[rev-vdW-DF2] TS for inward diffusion of S at Ru(10-11), S at 1.5 atoms/nm², between the most stable on-surface site and the most stable site in the 2.15–4.3 Å subsurface region (remark: the saddle leads to a state with a displaced host atom): largest displacement of a host atom = 2.61 Å, strain energy of the host lattice = 4.93 eV